Calculated properties

harmonic transition-state theory on RPBE//rev-vdW-DF2 gives cleavage of hydrogen from surface-bound CH3CCH, with CH3CC and H both staying adsorbed, on Al3Ta(110) terminated by aluminum a log10 k_fwd (s⁻¹) at 200 °C of 1.2, a log10 k_fwd (s⁻¹) at 300 °C of 3.4, a log10 k_fwd (s⁻¹) at 400 °C of 4.9, a lg(k_rev/s⁻¹) at 300 °C, site-normalised, unit coverages of 7.2 and a base-10 logarithm of the reactive sticking coefficient at 300 °C of -6.2.
LAK on r2SCAN geometries gives an O atom (bonded to 1 Ga and 2 Zn; 3.62 Å from the defect) at an O vacancy holding two H (charge +2; as one H on metal and a hydroxyl; the missing O was bonded to 2 Ga and 1 Zn; nearest metals Ga at 1.4 Å, Zn at 1.9 Å, Ga at 2.3 Å, Zn at 3.6 Å and Zn at 3.6 Å) in non-crystalline Ga-Zn oxide of metal composition Ga:Zn = 1:5 (remark: such values missed their lab check; a learned potential made the glass; includes a lasting rearrangement of the glass) a ¹⁷O QCC (C_Q) of 4.03 MHz.
transition-state theory on ωB97M-V//r2SCAN+rVV10 gives Hf(NO3)4 adsorbed on NH2/NH-terminated amorphous Si3N4 (4.3 NH2/nm², 4.3 NH/nm²) (in-plane cell area 1.16 nm²) (remark: not checked against measurements; one patch of a glass that a learned potential made; the slab has a lower form) a molecular desorption activation energy from the local Arrhenius slope at 250 °C of 1.85 eV, a 150 °C rate constant for desorption as the intact molecule, as log10(k/s⁻¹) of -2.4, a 250 °C rate constant for desorption as the intact molecule, as log10(k/s⁻¹) of 1.9, a 350 °C rate constant for desorption as the intact molecule, as log10(k/s⁻¹) of 4.7 and a 450 °C rate constant for desorption as the intact molecule, as log10(k/s⁻¹) of 6.7.
scalar-relativistic PBE0 gives an isolated pair of neutral Zn and In atoms (lowest electronic state found, relative to the separate atoms) (remark: not checked against measurements) an E_int at R = 1.3 Å of 43.15 eV, an E_int at R = 1.4 Å of 28.24 eV, an E_int at R = 1.5 Å of 18.76 eV, an E_int at R = 1.6 Å of 12.40 eV, an E_int at R = 1.8 Å of 5.377 eV and an E_int at R = 2 Å of 2.175 eV.
B2GP-PLYP-D3(BJ)//ωB97X-D3(BJ) gives gaseous BFCl2 (name: dichlorofluoroborane) an IE_v of 12.08 eV and an adiabatic ionization energy of 11.71 eV.
PBE0-D3(BJ)//ωB97X-D3(BJ) predicts that the EI fragmentation W(CO)4(PF3) + e⁻ → [CO]⁺ + W(CO)3(PF3) + 2e⁻ (gas phase) (remark: not checked against measurements) has a thermodynamic threshold (T = 0 K) of 16.07 eV.
r2SCAN+rVV10 predicts that a ferroelectric Pca2_1 Hf0.5Zr0.5O2(001) film sandwiched between Ta-terminated TaN(111) electrodes under short-circuit conditions (8 cation planes thick, ordered alloy, rock-salt TaN strained to fit the film, abrupt single-domain model, polarization counted from cubic fluorite, polarized from bottom to top, with one O moved from the film's outermost layer into the electrode at the bottom interface, one per 79 Å², neutral cell, planes counted from the interface that the polarization points away from) (remark: not checked against measurements; an electrode reconstructed; the defect is spread over several sites) has a Fermi-level density of states of cation layer 7 of 0.0084 per eV per cation and a Fermi-level density of states of cation layer 8 of 0.19 per eV per cation.
HSE gives Ca,O-codoped wurtzite AlN with 2.08% of the cation sites occupied by Ca and 2.08% of the anion sites by O (fully relaxed, single Al47CaN47O SQS) (remark: this method missed its lab check) a theoretical band-gap energy (counting any defect levels) of 5.3 eV.